First-principles data

| Compound | Space group | Theory | Crystallographic density Dx [g cm⁻³] | Energy relative to competing phases [meV/atom] | Cohesive energy Ec [eV/atom] |
|---|---|---|---|---|---|
| Sn2InAgS6 | C2/m, no. 12 | r2SCAN | 4.65 | 21 | 3.47 |